At the HSE06-D3(BJ)//r2SCAN+rVV10 level, the reaction O-H* + Si2H6 → O-SiH3* + SiH4 on a-Si2N2O with mixed termination (1.7 NH2 + 3.4 OH + 3.4 NH per nm²) (1.18 nm² of surface per supercell) (remark: not checked against measurements; its edge-sharing tetrahedra may be unusually reactive; one patch of a glass that a learned potential made; the slab has a lower form) shows a reaction energy (from the separated reactants to the adsorbed products) of -1.31 eV, a reaction energy (from the separated reactants to the separated products) of -1.00 eV and a desorption energy of the gaseous product of 0.31 eV.

According to r2SCAN+rVV10, a substrate-free HfO2 film with a thickness of 5 cation layers, cut parallel to the (111) plane of the polar Pca21 crystal (polar along c, each face carrying 1 H2O per 45 Å² surface cell) (remark: not checked against measurements) has a mean bond length of OH bound to 1 cation (at the polarization's negative face) of 2.01 Å, a mean Bader charge of OH bound to 1 cation (at the polarization's negative face) of -0.64 e, a mean bond length of OH bound to 2 cations (at the polarization's negative face) of 2.12 Å and a mean Bader charge of OH bound to 2 cations (at the polarization's negative face) of -0.67 e.

According to ωB97X-D3(BJ), the transition state of the gas-phase reaction HfCp2Cl2 + HOSiH2OSiH2OH → Hf(OSiH2OSiH2OH)CpCl2 + CpH (singlet path; second reactant: a molecular model of a pair of neighbouring silanols; surface modeled: silica) has a H-C distance (forming bond) of 1.37 Å and a H-C Mayer bond order (forming bond) of 0.50.

According to B2GP-PLYP-D3(BJ)//ωB97X-D3(BJ), gaseous Rh(OAc) (name: (acetato)rhodium) (remark: not checked against measurements; a ground state's spin is unsure) has an adiabatic electron affinity of 0.97 eV and an anion vertical detachment energy of 1.34 eV.

At the optB88-vdW//r2SCAN+rVV10 level, the reaction C2H5O* + H2O → EtOH + OH* at a full inhibitor layer of ethanol (bound by EtOH + OH* → C2H5O* + H2O; 3.4 per nm²) on amorphous SiO2 surface with an OH density of 4.1 nm⁻² (1.45 nm² of surface per supercell) (remark: r2SCAN+rVV10 missed its lab check on layers' densities and losses; a lower path may exist; one patch of a glass that a learned potential made; the slab has a lower form) shows an activation barrier (from the adsorbed state) of 1.55 eV and a transition-state energy (relative to the separated reactants) of 0.94 eV.

At the DFT (r2SCAN) level, the 99 O atoms in a-InGaZnO (In:Ga:Zn = 2:1:1) (melt-quench model no. 7, without defects) (remark: not checked against measurements; a learned potential made the glass) shows a mean initial-state O 1s binding-energy shift (of the 4 bonded to 3 In and 1 Ga, relative to the mean of all) of 0.10 eV, a mean initial-state O 1s binding-energy shift (of the 11 bonded to 3 In and 1 Zn, relative to the mean of all) of -0.04 eV, a mean initial-state O 1s binding-energy shift (of the 7 bonded to 4 In, relative to the mean of all) of 0.24 eV, a mean initial-state O 1s binding-energy shift (of the 3 bonded to 1 In and 2 Ga, relative to the mean of all) of 0.07 eV, a mean initial-state O 1s binding-energy shift (of the 3 bonded to 1 In, 2 Ga and 1 Zn, relative to the mean of all) of 0.47 eV and a mean initial-state O 1s binding-energy shift (of the 10 bonded to 1 In, 1 Ga and 1 Zn, relative to the mean of all) of -0.11 eV.

According to transition-state theory on ωB97M-V//PBE0-D3(BJ), the gas-phase reaction SiMe3(OtBu) → SiMe3(OH) + Me2C=CH2 (remark: not checked against measurements) has a log10 of the high-pressure rate constant in s⁻¹ (200 °C) of -12.7, a log10 of the high-pressure rate constant in s⁻¹ (300 °C) of -8.0 and a log10 of the high-pressure rate constant in s⁻¹ (400 °C) of -4.7.

At the r2SCAN ΔSCF on r2SCAN+rVV10 geometries level, a surface Al atom (bonded to 3 N, and to N of the adsorbate; 0.1 Å below the adsorbate-free surface's top heavy atom) beside intact adsorbed N2 on bare AlN(10-10) surface (1.08 nm⁻² coverage) (remark: its lab check passed, but had no case like this; its calibration, in a metal, may not carry over) shows a core-level Al 2p3/2 binding energy (from the vacuum level of the adsorbate-free surface, calibrated to one measured line) of 78.39 eV.

At the transition-state theory on RPBE//r2SCAN+rVV10 level, the reaction Al(CH3)3(g) → Al(CH3)2* + CH3* (dissociative adsorption; Al(CH3)2 goes to the As atom and CH3 to the Ga atom) at the two atoms of one dimer (bare Ga and bare As) on clean GaAs(001)-c(4×4)α (the dimer is the middle one of its block, 1.28 nm² cell) (remark: r2SCAN+rVV10 missed its lab check on barriers) shows a log10 of the rate of crossing the barrier in s⁻¹ (from the gas at 1 Torr, per free site, 400 °C) of -1.7, a log10 of the rate of crossing the barrier in s⁻¹ (from the gas at 1 Torr, per free site, 550 °C) of -1.4 and a log10 of the rate of crossing the barrier in s⁻¹ (from the gas at 1 Torr, per free site, 700 °C) of -1.2.

At the PBEsol ΔSCF on r2SCAN+rVV10 geometries level, an S atom (bonded to 3 O and C) of intact adsorbed MeSO3H on clean Ru(0001) surface (0.99 nm⁻² coverage) (remark: not checked against measurements; at best metastable, as a reacted form is lower) shows a core-level S 2p3/2 binding-energy shift (relative to S bonded to 3 O and C in gaseous MeSO3H, after adding the adsorbate-free surface's work function) of -0.60 eV.

According to HSE06-D3//r2SCAN+rVV10, atomic H adsorbed on bare anatase TiO2(001) (adsorbate density 0.78 nm^-2) (remark: not checked against measurements; the program warned about an electronic state; a self-trapped state could be lower; the gap nearly closes, so it's sensitive to the cell and method; the real surface's reconstruction is left out) has an adsorption energy (negative if bound) of -2.62 eV and an adsorption energy (against half a free H2 molecule) of -0.36 eV.

According to r2SCAN+rVV10, SiH4 adsorbed on buckled-dimer p(2×2) phase of the clean (100) face of germanium (1.28 nm² of surface per supercell) has a change in the cell's dipole moment on adsorption (positive if its positive end points outward) of 0.19 e Å, a zero-point correction to the adsorption energy of 0.03 eV and a harmonic entropy of adsorption (250 °C, 1 bar) of -114 J/(mol K).

At the B2GP-PLYP-D3(BJ)//ωB97X-D3(BJ) level, the gas-phase dissociative ionization e⁻ + SiMe2(OH) → SiMe2⁺ + OH + 2 e⁻ (remark: not checked against measurements) shows a thermochemical threshold energy at 0 K of 11.99 eV.

According to RPBE, Ni3Sn (Pmmn) (with the a axis shorter than b) has a lattice constant a of 4.3139 Å, a lattice constant b of 5.3911 Å and a lattice constant c of 4.5991 Å.

At the PBEsol + Landauer transport level, NiAl (CsCl-type) Σ9[1-10](221) STGB with Cl on Ni sites (4.06 solutes per nm² of boundary) (remark: the same calculation in r2SCAN missed its lab check on pure metals' clean boundaries; a lower structure may exist; the solute changed the boundary's structure; may not be converged) shows a specific resistance added to the clean boundary's of 0.87 fΩ m², a specific resistance of 1.93 fΩ m², a mean electron reflection probability of 67.2 % and a Landauer conductance per area of 0.3485 ×10¹⁵ S/m².

At the r2SCAN+rVV10 level, wurtzite GaN with Sb on 33.3% of the cation sites (stress-free, one quasi-random Ga32Sb16N48 cell, single domain) (remark: this method missed its lab check; functionals disagree widely) shows a piezoelectric constant d33 of -12.1 pm/V and a piezoelectric constant d33,f of a clamped film (along c) of -10.82 pm/V.

At the HSE06 on r2SCAN geometries level, an O atom (bonded to 1 In and 2 Zn; 2.14 Å from the defect) at interstitial H (charge +1; as a hydroxyl; nearest metals Zn at 2.5 Å, Ga at 2.5 Å, In at 2.6 Å, Zn at 2.6 Å and In at 2.9 Å) in amorphous InGaZnO4 (remark: such values missed their lab check; a learned potential made the glass; includes a lasting rearrangement of the glass) shows a quadrupole coupling C_Q of ¹⁷O of 4.92 MHz.

At the r2SCAN-D4//ωB97X-D3(BJ) level, the gas-phase dissociation InBr3(thf) → InBr3 + THF (thf: tetrahydrofuran) (remark: not checked against measurements) shows a bond dissociation energy at 0 K of 1.08 eV.

At the B3LYP-D4/C-PCM level, the aqueous cleavage of the Si-B bond of Si(OH)3-BH3⁻ (a cluster model of boron-doped silicon) by HF (3 further explicit waters, etchant at 1 mol/L, direct path with no adduct) (remark: this method missed its lab check) shows a Gibbs energy rise at 25 °C (between the two points that set ωB97M-V's barrier) of 64.7 kJ/mol.

According to RPBE//rev-vdW-DF2, the reaction Ti(N(CH3)2)4(g) + 2 SiHCl3(g) → TiSi2(s) + 4 CH3NCH2(g) + 6 HCl(g) (remark: this method missed its lab check, putting depositions too far uphill) has an electronic reaction energy of 8.26 eV, a reaction free energy with each gas at 1 bar (200 °C) of 2.88 eV, a reaction free energy with each gas at 1 bar (300 °C) of 1.91 eV and a reaction free energy with each gas at 1 bar (400 °C) of 0.93 eV.

At the r2SCAN+rVV10 level, SF4 adsorbed on Si(100)-(2×1), with one H on each dimer atom (coverage 0.85 per nm², intact) (remark: at best metastable, as a reacted form is lower in r2SCAN+rVV10) shows a shortest nonbonded distance from adsorbate S to surface H of 2.69 Å and a largest change in S-F bond length on adsorption of 0.032 Å.

According to optB88-vdW//rev-vdW-DF2, loss of one H atom from adsorbed CH3CHCH2 to the surface, forming CH3CCH2* and H*, on Al-terminated CuAl2(001) (θ phase) (remark: not checked against measurements) has a reaction energy (each species adsorbed separately) of 0.08 eV.

According to r2SCAN on HSE06 geometries, a complex of Mg substituting for Si and a H interstitial defect (Mg_Si–H_i) in 4H-SiC (4H polytype, charge 0, spin 1/2, on the quasi-cubic site of Si, about C1 symmetry, nucleus: Si with 4 C at 1.85 to 1.89 Å, 1.85 Å from the atom with the most spin, the higher in isotropic coupling's size of 2 such) has a net spin on the atom (in its Voronoi cell) of 0.002 electrons.

At the ωB97M-V//ωB97X-D3(BJ) level, the gas-phase dissociation Al(CH2Ph)Cl2⁻ → Al(CH2Ph)Cl + Cl⁻ (remark: not checked against measurements) shows a dissociation energy at 0 K of 2.49 eV.